compound	symmetry	system	theory	total magnetic moment per atom [Bohr magnetons per atom]
Zn5Sm	P6/mmm	-	r2SCAN	0.97
NiPt5Fe6	Immm	+1% biaxial strain in the (100) plane	r2SCAN	1.78
TiMn2ZnO6	R3	-	OFR2	0.20
FeCo2Ni	I-4m2	+0.8% biaxial strain in the (001) plane	HSE06	1.88